DFT results

FeB-type lanthanum monosilicide (010), 5.9 Å film by PBE+D4 (remark: doubtful: it includes the strain energy of another functional's geometry) -> γ_surf 1.14 J/m²
TaIrSi [Pnma], (010) surface, 7.6 Å film by PET-MAD-S 1.6 (machine-learned potential) -> γ_surf 2.93 J/m²
trigonal ordered Cd0.5Hg0.5Se (11-20) [P3m1], 8.8 Å film by PBE+D3(BJ) (remark: doubtful: it includes the strain energy of another functional's geometry) -> γ_surf 0.33 J/m²
monoclinic GeSiZr (001) [C2/c], 6.8 Å film by PET-OMat-S (machine-learned potential) -> γ_surf 1.43 J/m²
CsCl-type AlPd (110), 6.5 Å film by GGA-PBE -> γ_surf 1.20 J/m²
orthorhombic NbSi4Ti (010) [Amm2], 5.3 Å film by GGA-PBE (remark: doubtful: it includes the strain energy of another functional's geometry) -> γ_surf 1.95 J/m²
orthorhombic NbO4Ti (010) [Cmmm], 6.7 Å film by PET-MAD-S 1.6 (machine-learned potential) -> γ_surf 0.63 J/m²
rhombohedral GeSeSnTe (11-20) [R3m], 8.4 Å film by r2SCAN+SOC (remark: doubtful: it includes the strain energy of another functional's geometry) -> γ_surf 0.19 J/m²
alpha′-CoFe (110), 4.0 Å film by GGA-PBE -> γ_surf 2.23 J/m²
rhombohedral ordered PbS0.5Se0.5 (11-20) [R-3m], 6.5 Å film by GGA-PBE -> γ_surf 0.52 J/m²
tetragonal copper monoxide (CuO) [P42/mmc], (101) surface, 5.0 Å film by BLYP (remark: doubtful: it includes the strain energy of another functional's geometry) -> γ_surf 0.23 J/m²
zinc-blende cadmium monosulfide (110) [F-43m], 6.3 Å film by PBE+D3(BJ) (remark: doubtful: it includes the strain energy of another functional's geometry) -> γ_surf 0.57 J/m²
orthorhombic dicadmium stannate (010), 5.0 Å film by PBE+D3 (remark: doubtful: it includes the strain energy of another functional's geometry) -> γ_surf 1.23 J/m²
trigonal Al2As3Ga (11-20) [P3m1], 6.0 Å film by DFT-LDA (remark: doubtful: it includes the strain energy of another functional's geometry) -> γ_surf 0.95 J/m²
rhombohedral ordered MgS0.5Se0.5 (11-20) [R3m], 4.1 Å film by GGA-PBE -> γ_surf 0.40 J/m²
rock-salt magnesium monosulfide (110), 7.3 Å film by PW91 (remark: doubtful: it includes the strain energy of another functional's geometry) -> γ_surf 0.85 J/m²